Computed values

| crystal | space group | theory | formation energy per atom [eV per atom] |
|---|---|---|---|
| HgMo2Te4 | #166 | HSE06+D3 | -0.27 |